| compound | symmetry | system | functional | remark | result |
|---|---|---|---|---|---|
| O8 Se3 Te1 | C2, monoclinic | - | HSE06 | doubtful: it includes the strain energy of another functional's geometry | TeO2–SeO2 mixing energy (P41212 endmembers as reference) -13.83 meV atom⁻¹ |
| Cu2Zn3HgB2Se8 | C2 | - | MACE-MPA-0 (machine-learned potential) | - | polycrystalline shear modulus in the Voigt-Reuss-Hill approximation 24.92 GPa; E_Hill 66.44 GPa; highest phonon frequency at q = 0 for the cell used in the calculation 510.8 cm-1; CuHg2BSe4–CuZn2BSe4 mixing energy (I-4 endmembers as reference) 1.917 meV atom⁻¹; νH 0.333; polycrystalline longitudinal elastic wave velocity vl 4.160 km s⁻¹ |
| La1 Lu1 O9 Y4 | Cm, monoclinic | - | HISS | - | calculated largest spacing between adjacent energy levels near the Fermi level 6.182 eV; calculated occupied-unoccupied gap 6.182 eV |
| Ga2 Ni1 O4 | Imma, orthorhombic | phosphorus atom occupying an oxygen lattice site (next to 3 Ga and 1 Ni), 1 out of 16 | WC | not the ground state | net spin magnetic moment per cell 7 μB; maximum atom-resolved spin moment 1.569 μB |